Calculated properties

vdW-DF2 predicts that Hg4SeTe3 (P3m1, #156) has a formation energy of 0.04 eV atom⁻¹.
r2SCAN gives CO3Sr (Imm2, #44) a minimum optical phonon frequency ω_min at the Γ point (imaginary modes negative) of 100.5 cm^-1.
r2SCAN+D4 predicts that CdP4Zn (Pc, #7) (+3% shear strain between [010] and [001]) has a calculated direct band gap of 1.914 eV.
r2SCAN+SOC gives HgSnSe (P3m1) a formation energy of -0.23 eV atom⁻¹.
vdW-DF-C09 predicts that F8MoOW (Cm, #8) (remark: doubtful: the cells may be in different spin or electronic states, so their differences needn't come from the stated change) has a formation energy referenced to the C2/m phases of W2OF8 and Mo2OF8 of -25.16 meV/atom.
HISS gives As2CuNiSr2 (P-6m2, #187) (on the lattice of Sr2NiCuP2) a calculated band gap Eg of 0.00 eV.
r2SCAN gives Pb4SSe2Te (R3m) a calculated band gap Eg of 0.77 eV.
PBEsol gives AgSe2Tl (R-3m, #166) (+2.4% biaxial strain in the (11-20) plane, other dimensions held) a density of electronic states g(E) within roughly 0.2 eV on either side of the Fermi level of 0.688 states/eV per atom, a ⟨vF⟩ of 5.199 10⁵ m/s, a strain energy of 11.02 meV/atom and an avg. in-plane stress (+ = tension) of 2.913 GPa.
SevenNet-l3i5 (machine-learned potential) gives BaSrCrTaO6 (F-43m) (remark: not the ground state) a V/N of 13.2 Å³/atom.
TM predicts that BrCl4IRb2S (I4mm, #107) has a V/N of 28.9 Å³/atom.
PBEsol predicts that Al3Rh2Ti (Pm, #6) has a V/N of 14.4 Å³/atom.
r2SCAN gives MgPt2Sc2 (Immm, #71) a resistivity ρ at 300 K of 33.2 μΩ cm.
r2SCAN0 gives Cs3RbTe2 (P-4m2, #115) (on the lattice of Cs3RbSe2) a calculated direct band gap of 3.649 eV.
PBEsol gives IrPtTi (P63/mmc, #194) a calculated band gap Eg of 0.00 eV.
TASK predicts that In3GaSeS3 (Pm) (-2% biaxial strain in the (001) plane) has a calculated band gap Eg of 2.57 eV.
r2SCAN gives Bi2Fe2O7 (C2/m, #12) (remark: doubtful) a bulk modulus of 56 GPa.